At the PBEsol+DMFT level, Mo3 S2 Se3 Te1 (Cm) shows a largest local d moment surviving at long times in the paramagnet of 0.070 Bohr magnetons and an instantaneous d-shell moment (maximum over sites) of 1.757 Bohr magnetons.